1. amorphous SiO2 with 4.1 OH per nm², reaction [C2H2N3]* + Ru(EtCp)2 → EtCp* + [C2H2N3]Ru(EtCp) (Ru(EtCp)2 = bis(ethylcyclopentadienyl)ruthenium) at a full inhibitor layer of 1,2,4-triazole (bound by triazole + OH* → C2H2N3* + H2O; 3.4 per nm²), 1.45 nm² cell, gas at 10 Pa: transition-state theory on ωB97M-V//r²SCAN+rVV10 (remark: not checked against measurements; one patch of a glass that a learned potential made; the by-product is still bonded; the slab has a lower form; with estimated vibrations) Arrhenius activation energy of the gaseous product's desorption step, 250 °C 1.23 eV, log10 of the rate coefficient for desorption of the gaseous product in s⁻¹ at 250 °C 7.3